Crystal, Space group, Method, ΔH_f [eV atom⁻¹], experimental value
PdReP2, C2/m, r²SCAN+rVV10, -0.42, -
MgAgLaSe3, C2/m, r2SCAN, -1.49, -
CuAgO, Cmme, r2SCAN, -0.35, -
PaY2C2, P-3m1, r2SCAN, -0.49, -
RuInO3, P31c, r²SCAN+rVV10, -1.36, -
W4B6O15, R3, r²SCAN+U, -2.21, -
Sc2O3, R-3c, HSE06, -3.70, Sc2O3 (Ia-3): formation enthalpy = -1910.6 kJ/mol
Sc3Li2P3S, R3m, r2SCAN, -1.60, -
RuCrNi2O6, R-3, r²SCAN+U, -1.45, -
BaHfAl, Pmmn, PBEsol, -0.23, -
In5As4P, P-4m2, r²SCAN+rVV10, -0.36, -
BiPO4, Pnma, r2SCAN, -2.06, "BiPO4 (monoclinic, P21/c): formation enthalpy = -2.026 eV/atom"
NbHf2Co2N5, C2/m, r2SCAN, -1.08, -
Zr2CuN3, P2_1/m, r2SCAN, -1.29, -
VAgF5, C2/c, r²SCAN+U, -2.51, -
Al2O3, P2/m, r2SCAN, -3.06, "Al2O3 (α, R-3c): formation enthalpy = -3.4735 eV/atom"
PtCoBaO4, P2_1/m, r²SCAN+U, -1.61, -
DyK3F6, R3m, r2SCAN, -3.43, -
Ni4MgS5, P-6m2, r²SCAN+rVV10, -0.73, -
Si3B4, P-1, r2SCAN, 0.04, -
VAgNO5, C2/m, r²SCAN+U+rVV10, -1.15, -
Mn6RuSn, Fm-3m, r2SCAN, -0.02, -
Pt2TeSe4, C2/m, r²SCAN+rVV10, -0.35, -
Mo3LaBa3O12, P-1, r²SCAN+U, -2.78, -